Computed values

Compound  Symmetry  Theory  Mean atomic volume [Å^3/atom]
GdHgGa  P63/mmc  SevenNet-l3i5 (machine-learned potential)  23.1